Computed values

Task: estimate the r2SCAN+rVV10 result for a free-standing (011) slab of polar orthorhombic (Pca21) ZrO2 with 8 cation layers (polar axis: c, substitution: O → 2 F, substitutions per face per cell: 1, cell area: 38 Å², face labels: by as-cut polarization) (remark: not checked against measurements; the film left that phase as it relaxed, and what it became depends on the search; the k-mesh can miss a band edge).
Answer: ionisation energy (polarization's positive face) 7.80 eV, ionisation energy (polarization's negative face) 7.91 eV, electron affinity (polarization's positive face) 3.52 eV, electron affinity (polarization's negative face) 3.63 eV and calculated band gap (counting any surface states) 4.28 eV

Task: estimate the r2SCAN+rVV10 result for an isolated slab with 6 metal-atom layers built from bulk P21/c Hf0.5Zr0.5O2 in the (010) orientation (alternating Hf and Zr planes, 2 O replaced by NH per 27 Å² cell on each surface) (remark: the same calculation in HSE06 missed its lab check; sensitive to the arrangement of H; the k-mesh can miss a band edge).
Answer: ionisation energy (from the bulk band edge, mean of both faces) 5.83 eV